According to PBEsol ΔSCF on r2SCAN+rVV10 geometries, a Cl atom (bonded to Ta, and to Cu of the surface; one of 4 alike) of intact adsorbed TaCl5 on clean (111) surface of copper (adsorbed at a surface density of 1.14 × 10¹⁴ per cm²) (remark: not checked against measurements) has a Cl 2p3/2 core-electron binding energy (CEBE) shift vs. isolated TaCl₅ (Cl attached to Ta, 2.32 Å from the adjacent heavy atom), with the work function of the surface without adsorbate added of -1.88 eV.
According to PBEsol ΔSCF on r2SCAN+rVV10 geometries, a Cl atom (bonded to Al and 2 Ru of the surface; one of 2 alike) of reacted SOCl2 (split into OS (on Al and Ru) and 2 × Cl (on Al and Ru)) on bare, unpassivated (110) RuAl (adsorbed at a surface density of 1.00 × 10¹⁴ per cm²) (remark: not checked against measurements; other products may be lower) has a BE(Cl 2p3/2) + Φ(adsorbate-free surface) − BE(Cl 2p3/2, Cl bonded to S in SOCl₂ gas) of -2.67 eV.